Computed values

With DFT (PBEsol), we obtain for TlNiSb2 (P-4m2) a ΔEf of 0.14 eV per atom.
With PET-OMat-S (machine-learned potential), we obtain for LiCdBi (F-43m) a ΔEf of -0.25 eV per atom.
With SevenNet-l3i5 (machine-learned potential), we obtain for CuAsO (Pnma) a ΔEf of -0.34 eV per atom.
Calculations on RbKDy2S4 (C2/m) with DFT (PBE) yield a ΔEf of -1.83 eV per atom.
With DFT (PBEsol), we obtain for Ni6BSi2 (P-62m) a ΔEf of -0.54 eV per atom.
With SevenNet-l3i5 (machine-learned potential), we obtain for Ti3InN (Pm-3m) a ΔEf of -0.91 eV per atom.
With PET-OMat-S (machine-learned potential), we obtain for AgInSi (I4mm) a ΔEf of 0.29 eV per atom.
With PBEsol+D3(BJ), we obtain for In4Ga4SSe7 (P3m1) (remark: doubtful: it includes the strain energy of another functional's geometry) a ΔEf of -0.47 eV per atom.
Calculations on InSbSeTe2 (R3m) with DFT (PBE) (remark: doubtful: it includes the strain energy of another functional's geometry) yield a ΔEf of -0.24 eV per atom.
With rev-vdW-DF2, we obtain for BiAs3Se2Te4 (R3m) a ΔEf of -0.09 eV per atom.
Calculations on RuCoSi4 (R-3m) with DFT (PBEsol) (remark: doubtful: it includes the strain energy of another functional's geometry) yield a ΔEf of -0.43 eV per atom.
With PET-MAD-S 1.6 (machine-learned potential), we obtain for cadmium indium selenide (CdIn2Se4) (I-42m) a ΔEf of -0.73 eV per atom.
With DFT (PBE), we obtain for ScHF2 (P4/mmm) a ΔEf of -2.71 eV per atom.
With r2SCAN+rVV10, we obtain for Hf2ZrTiO8 (P-42m) (remark: doubtful: it includes the strain energy of another functional's geometry) a ΔEf of -3.78 eV per atom.
With PET-OMAD-S (machine-learned potential), we obtain for TiAl (Cmmm) a ΔEf of -0.41 eV per atom. Experiment gives TiAl (P4/mmm) a formation enthalpy of -74.5 kJ/mol.
Calculations on Pb2TiSnO6 (P4/mmm) with MACE-MPA-0+D3(BJ) (machine-learned potential) yield a ΔEf of -2.04 eV per atom.